CaZnCdTeO6 in No. 146 | AM05 (remark: doubtful: it includes the strain energy of another functional's geometry) | energy of mixing from CaZn2TeO6 and CaCd2TeO6 in the R3 structure: 30.90 meV/atom